Calculated properties

Calculations on the C_i-O_i defect pair in ruthenium (space group P6<sub>3</sub>/mmc) (supercell: 96 sites, separation: 4.14 Å, shared host neighbors: none, Ru neighbors: 6 for C, 4 for O) with r²SCAN yield a change in the relaxation volume on pairing of 0.0 Å³, a largest displacement of a host atom of 0.39 Å, a Bader charge of C of -0.84 e, a shortest C-Ru distance of 1.99 Å, a Bader charge of O of -0.96 e and a shortest O-Ru distance of 1.88 Å.
Calculations on Ge on Al's site next to interstitial N in wurtzite AlN (space group P63mc) (charge -2, Cs symmetry, local vibrational mode: the 2nd highest of 2) with r²SCAN (remark: may lie within the host's longitudinal optical band) yield a harmonic wavenumber of 951 cm-1 and a harmonic wavenumber (¹⁵N in place of ¹⁴N at the defect's N) of 939 cm-1.
Calculations on the reaction Ga-O-H* + SiCl4 → Ga-O-SiCl3* + HCl (next cycle's ligand exchange; following O-H* + GaMe3 → O-GaMe2* + CH4 and then O-GaMe2* + H2O → O-GaMe(OH)* + CH4 and then O-GaMe(OH)* + H2O → O-Ga(OH)2* + CH4; the grafted Ga is bonded to one O and one OH of the surface) on α-cristobalite SiO2(101) with 4.9 single silanols per nm² (1.63 nm² cell) with HSE06-D3(BJ)//r2SCAN+rVV10 (remark: the starting surface has a lower form) yield a calculated gap of the thin slab with its surface states (before the step) of 7.14 eV, a highest occupied level of the slab (before the step, relative to vacuum) of -8.66 eV, a lowest unoccupied level of the slab (before the step, relative to vacuum) of -1.53 eV, a calculated gap of the thin slab with its surface states (after the step, with any gaseous product gone) of 7.37 eV, a highest occupied level of the slab (after the step, with any gaseous product gone, relative to vacuum) of -9.01 eV and a lowest unoccupied level of the slab (after the step, with any gaseous product gone, relative to vacuum) of -1.63 eV.
Calculations on an H atom (neighbours Zn at 1.70 Å (which has 3 O), Ga at 1.72 Å (4 O); nearest O at 2.50 and 2.55 Å) at interstitial H (charge -1; as H on metal; nearest metals Zn at 1.7 Å, Ga at 1.7 Å, Ga at 2.7 Å, Zn at 2.8 Å and Zn at 3.1 Å) in amorphous Ga-Zn oxide (Ga:Zn = 1:2) with HSE06 on r2SCAN geometries (remark: such values missed their lab check, which had only other elements; a learned potential made the glass; usually not the lowest form at this charge) yield a quadrupole coupling C_Q of ²H of 0.068 MHz and a field-gradient asymmetry η of 0.26.
With ωB97M-V/SMD//B3LYP-D4, we obtain for the aqueous cleavage of the Y-O bond of Y(OH)F(H2O)-OY(OH)2(H2O) (a cluster model of Y2O3) by water (3 further explicit waters, in pure water, hydrolysis) (remark: this method missed its lab check; includes the metal's uptake of water; the metal may hold too few waters; forms with a further bridge, which can be much lower, were left out) a Gibbs energy of the transition state relative to the separated reactants (Y-O breaks, 25 °C) of -40.5 kJ/mol and a Gibbs energy of the product complex relative to the separated reactants (25 °C) of -52.4 kJ/mol.
Calculations on ZnTe:Na (F-43m, N_Na = 2.8×10²⁰ cm⁻³, 1.56% of Zn sites) (periodic dopant array, charge state q = 0, cell fixed to the undoped r2SCAN+rVV10 lattice, no SOC) with TASK on r2SCAN geometries (remark: not checked against measurements) yield a Fermi level below the valence band edge (undoped host with as many holes in rigid bands) of 0.104 eV and a density of states at the Fermi level (undoped host with as many holes in rigid bands) of 4.1e+21 per eV per cm³.
Calculations on the band of the torsion of OH bonded to Hf (mixed with the Hf-O stretch of OH bonded to Hf; 3 modes per cell) on hydroxylated (-111) surface of monoclinic HfO<sub>2</sub> with 2.3 terminal OH/nm² and 2.3 bridging OH/nm² (cell area 1.3 nm²) with r2SCAN+rVV10 (remark: not checked against measurements) yield an infrared intensity (per cell, field normal to the surface) of 19 km/mol.
With r2SCAN+rVV10, we obtain for the band of the wag of CH2 bonded to C and Zn (mixed with the rock of CH3 bonded to C; one mode per cell) at the reacting site before the step O-H* + O-ZnEt* → (O)2Zn* + C2H6 (earlier: ZnEt2 binds at O-H and loses Et as C2H6) on OH-terminated amorphous InGaZnO<sub>4</sub> (6.9 OH nm⁻²) (cell area 1.2 nm²) (remark: such values missed their lab check in r2SCAN+rVV10; one small patch, and a learned potential made the glass) a harmonic wavenumber of 1192 cm-1 and a harmonic wavenumber with D in place of H of 987 cm-1.
With ωB97X-D3(BJ), we obtain for the activated complex through which SiH<sub>2</sub>I<sub>2</sub> and SiF<sub>4</sub> exchange ligands in the gas phase to form SiHFI<sub>2</sub> and SiHF<sub>3</sub> (on the singlet potential energy surface) a magnitude of the imaginary frequency of 161 cm-1, a Si-Si distance (additional bond between the two reactants) of 2.76 Å, a Si-Si Mayer bond order (additional bond between the two reactants) of 0.17 and a total Hirshfeld charge on the first reactant's atoms of 0.08 e.
With r²SCAN, we obtain for interstitial O near the interface of a-SiO<sub>2</sub> on a-InGaZnO<sub>4</sub> (interface model 2) (on the a-SiO<sub>2</sub> side, 0.4 Å from interface 2, bonds: 2 O at charge +2, 1 Si and 2 Zn at charge -2) (remark: one site in one model; the same calculation in HSE06 missed its lab check) a transition level above valence band of amorphous InGaZnO4 (+2/+1) of 0.20 eV and a transition level above valence band of amorphous InGaZnO4 (+1/0) of 0.42 eV.
With PBEsol on r2SCAN geometries, we obtain for germanium incorporated on the aluminum sublattice in AlTi<sub>2</sub>C (space group P6<sub>3</sub>/mmc) (remark: not checked against measurements) a solution energy (against bulk Ge and bulk Al) of -0.69 eV.
Calculations on (100) cleavage through a layer of substitutional Pd on Mo sites in molybdenum (space group Im-3m) (Pd coverage 2.52 atoms nm⁻² or 1 per 4 primitive 1×1 cells, no net cell charge, cleavage through a 1.58 Å interlayer gap) with r²SCAN (remark: r2SCAN probably overstates the clean faces' magnetism) yield a largest atomic magnetic moment (at a rigid opening of 2.2 Å) of 0.78 μB and a largest atomic magnetic moment (rigidly separated, far apart) of 0.86 μB.